Simulation summary

With r2SCAN+rVV10, we obtain for a neutral tellurium-on-tungsten antisite (next to 3 S and 3 Te) in trigonal W2SSeTe2 [No. 156] (24-atom simulation cell) a theoretical width of the largest electronic gap close to E$_{F}$ of 0.224 eV and a theoretical highest occupied to lowest unoccupied eigenvalue gap of 0.000 eV.

Calculations on zirconium titanate (ZrTiO$_{4}$) [I4$_{1}$/a, No. 88] with GGA-PBEsol yield a m$_{h}$* (harmonic average over directions) of 1.665 m_e.

With RPBE, we obtain for the (110) surface of Hf2TaNbC4 [P4/mmm] (9.1 Å film) (remark: doubtful) a D(E) averaged from about 0.2 eV below to about 0.2 eV above E$_{F}$ of 0.180 states/eV per atom.

With PBE+D3(BJ), we obtain for an isolated sheet of tungsten(IV) telluride (WTe$_{2}$) [Pmn2$_{1}$, No. 31] (layer number N = 1) a ⟨d$_{NN}$⟩ of 2.742 Å, a geometric thickness (center to center of the outermost atoms) of 4.178 Å, an a of 3.443 Å and a lattice constant b of 6.266 Å.

With CHGNet 0.3.0 (machine-learned potential), we obtain for the (100) surface of Ti2BC [P21/m] (8.7 Å film) a specific surface energy of 1.45 J/m2.

Calculations on the (110) facet of titanium monosilicide (TiSi) [Fm$\bar{3}$m, No. 225] (7.2 Å thick film) with GGA-PBE yield a ⟨d$_{NN}$⟩ of 2.518 Å, a slab thickness between the outermost nuclei of 5.910 Å and a closest atom–atom distance of 2.465 Å.

With DFT-LDA, we obtain for a sheet of Sn3PbS2Se2 (remark: doubtful: it includes the strain energy of another functional's geometry) an enthalpy of mixing from the two-dimensional end members Sn$_{2}$SSe and Pb$_{2}$SSe of the same structure type of 5.077 meV/atom.

Calculations on MgCdZn2O4 [P3m1] with GGA-PBE yield an a of 3.356 Å, a cell length c of 11.00 Å, a density of 5.129 g/cm³, a ⟨d$_{NN}$⟩ of 2.015 Å and a closest atom–atom distance of 1.981 Å.

Calculations on the (11-20) surface of MgCdSe2 [P3m1] (8.6 Å film) with SCAN yield an electron affinity (EA) of 3.93 eV.

With PBE+D3(BJ), we obtain for the (010) surface of GaAlSb2 [Pmc21] (22.7 Å film) an electron affinity (EA) of 3.82 eV.

With GGA-PBEsol, we obtain for N substituting for O (3-fold site) in ZnWO4 [P2/c] (6.25% N) a theoretical highest occupied to lowest unoccupied eigenvalue gap of 0.584 eV.

With PW91, we obtain for a Si$_{In}$ center in AlIn [R$\bar{3}$m, No. 166] (1 of 16 replaced) (remark: doubtful: the k-mesh, or the interpolation on it, may be too coarse) a D(E) averaged from about 0.4 eV below to about 0.4 eV above E$_{F}$ of 0.332 states/eV per atom.

With PBE+D3(BJ), we obtain for an isolated sheet of BiSbSe$_{2}$Te [C2/m, No. 12] (2 monolayers) an electron affinity (EA) of 4.74 eV.

Calculations on a neutral K vacancy in KBr [Pm-3m] (32-atom cell, K-rich) with GGA-PBEsol yield an E$_{form}$ of 4.04 eV.

With DFT-LDA, we obtain for Au$_{4}$CoCuSn$_{2}$ [I4mm, No. 107] a magnetic moment of 0.14 μB per atom.

Calculations on SnGeSi$_{18}$ [Cm, No. 8] with GFN1-xTB (tight binding) yield a Hill shear modulus of 43.24 GPa, an isotropic Young's modulus in the Voigt–Reuss–Hill (VRH) scheme of 110.2 GPa, a maximum zone-centre vibrational frequency of the computational cell of 452.5 cm^-1, an energy of mixing ΔE$_{mix}$ (reference states: GeSi$_{9}$ and SnSi$_{9}$, both in space group Cm) of -19.78 meV/atom, a ν (Hill average) of 0.274 and a calculated Vickers hardness (empirical relation) of 6.530 GPa.